formula  system  theory  nearest-neighbor Zn-Al distance (shortest) [Å]  GB expansion along the plane normal, referenced to the clean GB [Å]
Zn segregated to the Σ11 (113)[1-10] symmetric tilt GB in face-centred cubic Al  occupying Al lattice sites, 1.08 solutes per nm²  r2SCAN  2.63  0.00